DFT results

optB88-vdW predicts that SnHgCu₂Se₂Te₂ (space group Fmm2) (+0.5% uniaxial strain parallel to [010]) has a D(E) averaged from about 0.2 eV below to about 0.2 eV above EF of 0.138 states/eV per atom, an energy relative to the unstrained structure of 0.117 meV/atom and an applied uniaxial stress (σ > 0 for tension) of 0.206 GPa. vdW-DF2 gives stannite ZnAg₂SiS₄ an elastic stiffness c13 of 42.29 GPa, an elastic stiffness c33 of 78.99 GPa, an elastic stiffness c44 of 21.25 GPa, a Poisson's ratio (Hill) of 0.338, a polycrystalline longitudinal elastic wave velocity vl of 4.384 km s⁻¹ and an isotropic aggregate VS of 2.171 km s⁻¹. PET-OMAD-S (machine-learned potential) gives SnLa₃O (space group Pm3̄m) (remark: without LO-TO splitting) a maximum zone-center phonon frequency (no LO-TO splitting) of 301 cm-1. PBEsol gives ZnCaLi₂Sb₂ (space group P4̄m2) (remark: doubtful) a static εr of 20.9. r²SCAN gives SrBa₂O₃ (space group Immm) (-1.5% uniaxial strain parallel to [010]) (remark: without LO-TO splitting) a maximum zone-center phonon frequency (no LO-TO splitting) of 322 cm-1. r²SCAN predicts that Ca₂SrS₃ (space group P3̄m1) has a Debye temperature derived from elastic moduli of 414.9 K. SOGGA predicts that PbTl₂HgCl₄ (space group C2/m) has a formation enthalpy of -0.85 eV/atom. HSE06 gives SrAg2SiS4 (space group I222) a calculated minimum vertical band gap of 2.338 eV and a hole conductivity effective mass (directional harmonic mean) of 0.424 m₀. r2SCAN+rVV10 predicts that Bi4SeTe5 (space group R-3m) has a wavenumber of the lowest-lying optical phonon at the Brillouin zone centre (negative if imaginary) of 15.13 cm-1. r²SCAN gives Au3PO4 (space group P-3m1) (remark: doubtful: it includes the strain energy of another functional's geometry) a formation enthalpy of -0.80 eV/atom. MS-B86bl gives NaInZrF6 (space group P312) a calculated band gap of 5.04 eV. HSE06 predicts that Cd₅MgSe₄Te₂ (space group P3m1) has a calculated band gap of 1.09 eV. PBEsol on HSE06 bands with spin–orbit coupling gives cubic lithium zinc antimonide a spherically averaged electron mobility μn (300 K) of 202.7 cm² V⁻¹ s⁻¹ and an isotropically averaged hole mobility (T = 300 K) of 423.4 cm² V⁻¹ s⁻¹. As measured, SiC (6H, P63mc) has a thermal conductivity of 4.9 W/(cm K) (293 K, doping 1e17 cm-3). As measured, unstrained SiC (4H, P63mc) has a thermal conductivity of 345 W/(m K) (single crystal, along c, 300 K, semi-insulating). As measured, unstrained SiC (hexagonal α, P63mc) has a thermal conductivity of 490 W/(m K) (single crystal, in the basal plane, 298 K). PBEsol gives 2H-carborundum (under +4.5% shear between [11̄00] and [0001]) a wavenumber of the lowest-lying optical phonon at the Brillouin zone centre (negative if imaginary) of 252.8 cm-1, a mean κ_lat (T = 300 K) of 470.9 W m-1 K-1, a lattice thermal conductivity κ⊥ (normal to c) at 300 K of 495.4 W m-1 K-1, a lattice thermal conductivity in the c direction at 300 K of 422.0 W m-1 K-1 and an average lattice thermal conductivity of the isotopically pure crystal at 300 K of 531.9 W m-1 K-1. MACE-MPA-0 (machine-learned potential) predicts that Ag₃Pd₂ (space group C2/m) has a Hill shear modulus of 38.26 GPa, an aggregate Young's modulus Y (VRH) of 102.7 GPa, a Poisson's ratio (Hill) of 0.343, a polycrystalline longitudinal elastic wave velocity vl of 3.885 km s⁻¹, an isotropic aggregate VS of 1.901 km s⁻¹ and a Debye temperature derived from elastic moduli of 248.1 K. optB88-vdW predicts that Mo₂WS₂Se₄ (space group Cm) (-1.2% uniaxial strain parallel to [010]) has an energy relative to the unstrained structure of 1.633 meV/atom and an applied uniaxial stress (σ > 0 for tension) of -2.168 GPa. Experiment gives CdS (F-43m) a band gap of 2.42 eV (sphalerite, 298 K). LDA gives zinc-blende CdS (space group F-43m) a calculated band gap of 0.84 eV. WC predicts that TiYNO₂ (space group I2₁2₁2₁) has a hole conductivity effective mass (directional harmonic mean) of 0.860 m₀. HSE06 predicts that Sr₃Ba₃P₃ICl₂ (space group Cm) ((001) plane strained biaxially by -3.6%, remaining dimensions unchanged) (remark: without LO-TO splitting) has a maximum zone-center phonon frequency (no LO-TO splitting) of 269 cm-1. r2SCAN+SOC gives ordered W₀.₈Mo₀.₂ (space group Fmmm) a D(E) averaged from about 0.2 eV below to about 0.2 eV above EF of 0.409 states/eV per atom. EAM (force field) gives NiCu₅Co₂ (space group P2/m) a Hill shear modulus of 61.05 GPa, an aggregate Young's modulus Y (VRH) of 158.4 GPa, a highest phonon frequency at q = 0 for the cell used in the calculation of 296.9 cm-1, a mixing enthalpy with respect to R3̄m CoNi₃ and R3̄m CoCu₃ of 10.31 meV/atom, a Poisson's ratio (Hill) of 0.298 and a polycrystalline longitudinal elastic wave velocity vl of 4.880 km s⁻¹. PET-OMAD-S (machine-learned potential) gives ordered HfSi₀.₅Ge₀.₅ (space group Amm2) a bulk modulus B0 of 135 GPa. r²SCAN predicts that SrAl2C2 (space group P-3m1) (+0.5% biaxial strain in the (0001) plane) (remark: without LO-TO splitting) has a maximum zone-center phonon frequency (no LO-TO splitting) of 580 cm-1. Experimentally, unstrained ZnO (zinc blende, F-43m) has a band gap of 3.27 eV. QSGW predicts that ZnO (zinc(II) oxide) (space group F4̄3m) (+2.4% uniaxial strain parallel to [001]) has a calculated band gap of 3.80 eV.